Simulation summary

scalar-relativistic r2SCAN predicts that an isolated neutral Ca–Rb atom pair (state: lowest found, ratio: interaction energy / unscreened nuclear repulsion energy) (remark: not checked against measurements) has a Coulomb screening factor for atoms 0.6 Å apart of 0.0434, a Coulomb screening factor for atoms 0.7 Å apart of 0.0319, a Coulomb screening factor for atoms 0.8 Å apart of 0.0239, a Coulomb screening factor for atoms 0.9 Å apart of 0.0179, a Coulomb screening factor for atoms 1 Å apart of 0.0132 and a Coulomb screening factor for atoms 1.1 Å apart of 0.0101. rev-vdW-DF2//r2SCAN+rVV10 gives the reaction Mo(CO)6 → Mo(CO)5* + CO at a full inhibitor layer of HCOOH (bound by HCOOH + OH* → CHO2* + H2O; 4.1 per nm²) on amorphous SiO2 with 4.1 OH/nm² (surface cell area 1.45 nm²) (remark: not checked against measurements; one patch of a glass that a learned potential made; the separated products may be too high; the slab has a lower form) a reaction energy from the separated reactants to the separated products of 1.06 eV. r2SCAN predicts that W solute at the fcc Cu Σ3 (111)[1-10] STGB (coherent twin) (replacing Cu, 3.01 solute atoms per nm²) (remark: the solute's site lies off the boundary plane) has a shortest W-Cu contact of 2.53 angstrom, a Bader charge on the tungsten solute of 0.55 e and an expansion normal to the boundary relative to the clean boundary of 0.10 angstrom. RPBE + transition-state theory with r2SCAN vibrations gives NiAl (Pm-3m, no. 221) (Ni-rich by 0.2 at.%) (remark: the same calculation in r2SCAN missed its lab check on diffusion in compounds; a lower path may exist) a local Arrhenius slope at 300 °C, as an activation energy, of the net-transport (not tracer) diffusivity of Al of 2.55 eV, a log₁₀(D / cm² s⁻¹) for net Al transport at 100 °C (non-tracer) of -36.5, a log₁₀(D / cm² s⁻¹) for net Al transport at 300 °C (non-tracer) of -24.5 and a log₁₀(D / cm² s⁻¹) for net Al transport at 400 °C (non-tracer) of -21.1.